Simulation summary

Formula & Symmetry & System & Theory & Remark & Result \\
\hline
Y6Ru5Ag & Immm & (001)-oriented surface, 21.5 Å slab & r2SCAN+D3(BJ)+SOC & doubtful: it includes the strain energy of another functional's geometry & specific surface energy 2.02 J/m² \\
Rb2PdH4 & I4/mmm & - & r2SCAN+rVV10 & doubtful: it includes the strain energy of another functional's geometry & enthalpy of formation -0.34 eV per atom \\
PtNi2 & I41/amd & (001)-oriented surface, 22.0 Å slab & PBEsol & - & average nearest-neighbor distance ⟨d_NN⟩ 2.519 Å; film thickness measured between the outermost atomic centers 20.03 Å; minimum nearest-neighbour distance 2.457 Å \\
ordered TaSe0.25S1.75 & R3m & - & rVV10 & - & mean atomic volume 20.8 Å³/atom \\
Na5MoNO4 & Cmcm & S substituting for N, 1 in 4 & LDA & doubtful: differences from other cells or methods may come from unequal k-meshes, smearings or other settings & highest spin moment of any atom 0.754 μB \\
Ba6RhPd2Au & R3 & point defect V_{Pd}^× (next to 6 Ba and 1 Rh), 30 atoms/cell & r2SCAN+SOC & - & average DOS within approximately ±0.4 eV of the Fermi level 0.625 states/eV per atom \\
delafossite CuGaO2 & - & (10-10)-oriented surface, 6.0 Å slab & PBEsol & - & electron work function 5.89 eV \\
Mg2Ga2Al3 & C2/m & (100) surface, 4.7 Å film & r2SCAN & - & electron work function 4.10 eV \\
KTe & P63/mmc & (11-20)-oriented surface, 8.3 Å slab & LDA & - & electron affinity 3.32 eV \\
In4PSb3 & R3m & - & PET-OMAD-S (machine-learned potential) & - & bulk elastic modulus 45 GPa \\
Cu2HgSiS4 & Pmn21 & Tl substituting for Hg, 1 in 4 & r2SCAN & - & calculated widest DOS gap near the Fermi level E_F 0.572 eV; calculated E_LUMO − E_HOMO 0.000 eV \\
Pd4BiAs3 & Imm2 & (010) surface, 12.0 Å film & rev-vdW-DF2 & - & electron work function 4.96 eV \\
La8GeSe7 & I4/mmm & point defect Ge_{Se}^× (site 1 of 3), 32 atoms per supercell, pure elements as reference & r2SCAN & - & E_form 2.02 eV \\
Sc3InAl2N6 & C2/m & point defect In_{Sc}^× (site 2 of 2), 36 atoms per supercell, pure elements as reference & r2SCAN & - & E_form 4.85 eV \\
CaTl3 & Pm-3m & - & PBEsol & - & enthalpy of formation -0.28 eV per atom \\
LaPt & Fm-3m & (110) surface, 4.2 Å film & CHGNet 0.3.0 (machine-learned potential) & - & specific surface energy 0.69 J/m² \\
ordered Sn0.25Si1.25Ge0.5C & Pmm2 & - & rSCAN & - & average DOS within approximately ±0.4 eV of the Fermi level 0.105 states/eV per atom \\
In5Ga2As7 & R3m & point defect V_{Ga}^× (site 2 of 2), 42 atoms/cell & LDA & doubtful: the moment doesn't fit the electron count, so bands are partly filled on this k-mesh & net magnetic moment of the simulation cell (spin only) 1.18 μB; highest spin moment of any atom 0.318 μB \\
MgTi & P4/nmm & point defect Mn_{Mg}, 1-in-18 replacement & r2SCAN+rVV10 & - & average DOS within approximately ±0.4 eV of the Fermi level 0.610 states/eV per atom; spin polarization near the Fermi level -9.23 %; highest spin moment of any atom 4.251 μB \\
EuFe4P12 & Im-3 & point defect Cr_{Fe}, 1-in-8 replacement & r2SCAN & doubtful: it includes the strain energy of another functional's geometry & substitution energy E_sub 0.41 eV \\
Mg2GeSiN4 & Pmn21 & (110) surface, 8.4 Å film & PBEsol+D3(BJ) & doubtful: it includes the strain energy of another functional's geometry & specific surface energy 2.15 J/m² \\
La3GaO & P4/mmm & (110) surface, 5.3 Å film & rMS-RPBEl & doubtful: it includes the strain energy of another functional's geometry & specific surface energy 0.61 J/m² \\
MnCo3Al4 & P4/mmm & neutral Co vacancy (site 2 of 2), 32-atom cell & r2SCAN & doubtful & average DOS within approximately ±0.4 eV of the Fermi level 0.396 states/eV per atom; spin polarization near the Fermi level -9.36 %; net magnetic moment of the simulation cell (spin only) 8.189 μB; highest spin moment of any atom 2.921 μB \\
TaCoNi2 & I-4m2 & (100) surface, 7.2 Å film & r2SCAN & - & average nearest-neighbor distance ⟨d_NN⟩ 2.476 Å; film thickness measured between the outermost atomic centers 5.402 Å; minimum nearest-neighbour distance 2.433 Å \\